Computed values

formula; space group; functional; remark; mixing enthalpy with respect to P42/mcm Ni2InSn3 and P42/mcm Ni2InBi3 [meV per atom]
Ni4In2SnBi5; P-42m, No. 111; DFT (LDA); doubtful: it includes the strain energy of another functional's geometry; 20.89